DFT results

Formula & Symmetry & Case & Theory & Result \\
\hline
B2 ScAl & Pm-3m & - & DFT-r2SCAN & resistivity at 300 K of a square wire 8 nm wide in r2SCAN, with any correction for spin-orbit coupling 38.2 μΩ cm; Drude lifetime of the electrons at 300 K in r2SCAN, with any correction for spin-orbit coupling 25.0 fs; phonon-limited resistivity at 77 K by Ziman's formula 1.93 μΩ cm; plasma energy in r2SCAN, with any correction for spin-orbit coupling 3.66 eV; rise of the phonon-limited resistivity with temperature at 300 K in r2SCAN, with any correction for spin-orbit coupling 0.376 % per K; ratio of the highest to the lowest resistivity by direction in r2SCAN, with any correction for spin-orbit coupling 1.00 \\
La2ReO5 (lanthanum rhenium oxide) & I4/m, tetragonal & temperature: 300, mass of: O, mass: 7.4 & Boltzmann equation in r2SCAN, with O's mass set to 7.4 & share of the lattice thermal conductivity that is tunnelling between modes at 300 K by the Boltzmann equation in r2SCAN, with one element's mass changed 4.49 %; share of the heat-carrying phonons' scattering that is by four-phonon collisions at 300 K by the Boltzmann equation in r2SCAN, with one element's mass changed 4.7 %; free path beyond which half of the heat is carried at 300 K by the Boltzmann equation in r2SCAN, with one element's mass changed 74.2 nm; lattice thermal conductivity along a at 300 K by the Boltzmann equation in r2SCAN, with one element's mass changed 8.10 W/(m K); lattice thermal conductivity along b at 300 K by the Boltzmann equation in r2SCAN, with one element's mass changed 8.10 W/(m K); lattice thermal conductivity along c at 300 K by the Boltzmann equation in r2SCAN, with one element's mass changed 8.23 W/(m K) \\